Calculated properties

Na2CrOCl5 (Cm, #8) | r2SCAN meta-GGA | maximum atom-resolved spin moment 0.977 μB